Computed values

Formula & Symmetry & System & Theory & Remark & Result \\
\hline
alpha-Al2O3 & - & pair made of aluminum-site lanthanum and aluminum-site zirconium, charge -1, spin 1, about C1 symmetry, nucleus: Al with 6 O at 1.83 to 2.03 Å, 3.53 Å from the atom with the most spin & r²SCAN on HSE06 geometries & - & aluminum-27 nuclear quadrupole coupling eQV_zz/h -7.67 MHz; ∫(ρ↑ − ρ↓) dV over the atom's Voronoi cell 0.005 electrons \\
monoclinic HfO2 & P21/c & pair made of oxygen-site carbon and a vacancy on the oxygen sublattice, O sites: CN = 4 to Hf, d_avg = 2.20 Å, and CN = 3 to Hf, d_avg = 2.08 Å, M = 1 μB (q = +3), 0 μB (q = +2), metastable at q = +3 & DD-r²SCAN & it has rearranged away from the named sites; one charge is never the lowest (negative U); the host also self-traps holes; such values missed their lab check & vertical PL energy, valence band hole captured by the defect at q = +2 1.47 eV; vertical optical ionization energy, hole to the valence band, initial charge state +3 3.58 eV \\
amorphous Ga-Zn-O with Ga:Zn = 5:1 & - & O atom (bonded to 3 Ga; 2.74 Å from the defect) at an O vacancy (charge +2; the missing O was bonded to 3 Ga; nearest metals Ga at 2.0 Å, Ga at 2.1 Å, Ga at 2.7 Å, Ga at 2.7 Å and Zn at 3.2 Å) & LAK on r²SCAN geometries & such values missed their lab check; a learned potential made the glass & C_Q(¹⁷O) 4.20 MHz \\
single adatom of W on Ru(0001) with one quarter of its top-layer sites taken by Pb & - & - & GGA-PBEsol & a lower site may have been missed; the adatom is metastable, as it's lower once it enters or rearranges the surface; the added element's arrangement is assumed & energy change when the adatom swaps with a surface atom -2.702 eV \\
zinc-blende ZnS & F-43m & Ni on Zn's site, in its lowest form at each charge & DD-r²SCAN & not checked against measurements & minimum principal component of the elastic dipole tensor for q = 0 (positive = expansive) -1.4 eV; middle principal value of the elastic dipole tensor P_ij at q = 0 (positive = expands the crystal) -1.4 eV; maximum eigenvalue of the elastic dipole tensor P_ij for q = 0 (positive = expansive) 1.0 eV \\
α-quartz SiO2(10-10) with 7.6 vicinal silanols per nm² & - & etch step (*O)3SiF + HF(g) → (*O)2SiF2 + *OH (HF breaking the Si-O back bond), 1.31 nm² cell & transition-state theory on RPBE//r²SCAN+rVV10 & r2SCAN+rVV10 missed its lab check on barriers; a lower path may exist & log10 of the reaction rate per free site in s⁻¹ from the gas phase at 1 Torr and 25 °C -27.8; log10 of the reaction rate per free site in s⁻¹ from the gas phase at 1 Torr and 250 °C -15.0; log10 of the reaction rate per free site in s⁻¹ from the gas phase at 1 Torr and 600 °C -8.1; log10(k/s⁻¹) for barrier crossing from the adsorbed state at 25 °C -21.6; log10(k/s⁻¹) for barrier crossing from the adsorbed state at 250 °C -7.1 \\
interstitial O near the interface of HfO2/SiO2 on Si0.75Ge0.25(001) strained to Si & - & 0.0 Å into the Si0.75Ge0.25 from interface 1, the upper (001) face of Si0.75Ge0.25 against SiO2, bonded to 2 Si at charge 0, bonded to 2 Si at charge -2 & HSE & one site in one model; one charge is only metastable; its rebonding leaves an atom further out short of a bond; the defect moves or rebonds away from this site; not converged with the cell's size; this method missed its lab check; includes rebonding & configuration coordinate displacement ΔQ for the 0/-2 transition 18.5 amu^½ Å \\
the reaction Zn(C2H5)* → Zn* + C2H5* on Pt(111) & - & - & harmonic transition-state theory on optB88-vdW//rev-vdW-DF2 & the same calculation in rev-vdW-DF2 missed its lab check on barriers; no saddle, as the path falls straight to the products & log10 of the forward rate constant in s⁻¹ at 200 °C 9.4; log10 of the forward rate constant in s⁻¹ at 300 °C 9.6; log10 of the forward rate constant in s⁻¹ at 400 °C 9.8; log10 k_b (s⁻¹ per site, unit coverages) at 300 °C 7.8 \\